Computed values

BiInS3 (P2_1/m, monoclinic), (010)-plane biaxial strain: +0.8% | DFT (PBEsol) | static dielectric constant ε_0: 35
Li7O2I3 (I4/mmm, tetragonal) | r2SCAN meta-GGA | static dielectric constant ε_0: 11